First-principles data

HSE06 predicts that BSiPN4 (R3, No. 146) has a calculated largest energy gap near the Fermi level of 5.663 eV and a calculated electronic gap between occupied and empty levels of 5.663 eV.